r2SCAN meta-GGA predicts that ordered ThSe₀.₅S₁.₅ [Pmc2₁] (species: S, start: crystal) has a first-step mass loss due to S release of 1.5 %.

r2SCAN+rVV10 predicts that Ra₂P₂PoS₅ [P-1] has a first-step mass loss due to S release of 1.8 %.

r2SCAN+rVV10 gives Th₂AcPS₄ [I4/mcm] a first-step mass loss due to S release of 1.9 %.

r2SCAN meta-GGA gives Lu₅LiS₈ [C2/m] a first-step mass loss due to S release of 5.6 %.

r2SCAN+rVV10 gives Sc₂CaNa₂S₅ [R3m] a first-step mass loss due to S release of 19.1 %.

r2SCAN+rVV10 gives Sn₂Tl₂S₅ [C2/c] a first-step mass loss due to S release of 2.0 %.

r2SCAN+rVV10 predicts that Sn₂Hf₃K₄S₁₀ [P-1] has a first-step mass loss due to S release of 5.1 %.

r2SCAN+rVV10 gives BaY2S4 [Cmcm] a first-step mass loss due to S release of 7.2 %.

r2SCAN+rVV10 predicts that SnHfSeS₂ [Pnma] has a first-step mass loss due to S release of 7.3 %.

r2SCAN+rVV10 predicts that Lu₂Ba₂S₅ [Cmcm] has a first-step mass loss due to S release of 4.1 %.

r2SCAN meta-GGA predicts that Yb₂GeS₄ [P2₁/m] has a first-step mass loss due to S release of 7.8 %.

r2SCAN+rVV10 predicts that InNaS₂ [P2/m] has a first-step mass loss due to S release of 19.1 %.